First-principles data

According to r2SCAN50, ordered Cs0.5Rb0.5AgS3 in C2 (remark: doubtful: it includes the strain energy of another functional's geometry) has a mixing enthalpy with respect to C2/c CsAgS3 and C2/c RbAgS3 of 2.553 meV per atom.